Computed values

r²SCAN+U predicts that RbLa<sub>2</sub>CoO<sub>5</sub> (P4/mbm) has a magnetization M of 0.22 μB per atom.
r²SCAN predicts that AgPtSbO<sub>6</sub> (P-31c) has a magnetization M of 0.00 μB per atom.
r²SCAN gives La<sub>8</sub>Sn<sub>5</sub>Bi (I-4) a magnetization M of 0.00 μB per atom.
r²SCAN+rVV10 predicts that TlFeSe<sub>2</sub> (C2/m) has a magnetization M of 0.00 μB per atom.